MgCdS2 [P3m1] by PBEsol+D3(BJ) → mean electron effective mass 0.18 m_e
C<sub>2</sub>H<sub>6</sub>Mg [#14] by HSE06+D3 → mean electron effective mass 0.47 m_e
ZnCd<sub>5</sub>MgTe<sub>7</sub> [#160], -1% [11-20] uniaxial strain by PBEsol → mean electron effective mass 0.08 m_e
α-oxygen (O), -4.5% equibiaxial strain in (100) by HSE06+D3(BJ) → mean electron effective mass 1.79 m_e
CaK<sub>2</sub>Br<sub>4</sub> [#139] by HSE06 → mean electron effective mass 0.40 m_e
C20Br14N4 [P-1], at 3 GPa by LDA → mean electron effective mass 1.31 m_e
Ga4As3F3 [Cm] by LDA → mean electron effective mass 0.06 m_e
C<sub>6</sub>H<sub>7</sub>FO<sub>3</sub> [#1] by HSE06+D3 → mean electron effective mass 1.49 m_e